{"formula": "(110)-oriented RaTe surface", "sg": "No. 225", "case": "12.6 Å thick", "xc": "N12-SX", "electron affinity [eV]": 1.91}
{"formula": "NaCuC2", "sg": "P4/mmm", "case": "(110) surface, 7.9 Å film", "xc": "DFT-r2SCAN", "electron affinity [eV]": 3.76}
{"formula": "(010)-oriented LaO₂ surface", "sg": "No. 12", "case": "6.1 Å thick", "xc": "DFT (LDA)", "electron affinity [eV]": 1.48}
{"formula": "(001)-oriented Rb₂AgPS₄ surface", "sg": "No. 2", "case": "10.1 Å thick", "xc": "mBEEF", "electron affinity [eV]": 1.47}
{"formula": "MgPbSnSe3", "sg": "P3m1", "case": "(11-20) surface, 4.1 Å film", "xc": "DFT (LDA)", "electron affinity [eV]": 3.35}
{"formula": "Ag₂TeI₆", "sg": "No. 162", "case": "ultrathin sheet, 2 layers thick", "xc": "DFT-r2SCAN", "electron affinity [eV]": 4.33}
{"formula": "ZnHfN2", "sg": "R-3m", "case": "(11-20) surface, 13.2 Å film", "xc": "DFT-HSE06", "electron affinity [eV]": 2.37}
{"formula": "(112̄0)-oriented AlSiCN surface", "sg": "No. 156", "case": "9.3 Å thick", "xc": "MVS", "electron affinity [eV]": 2.75}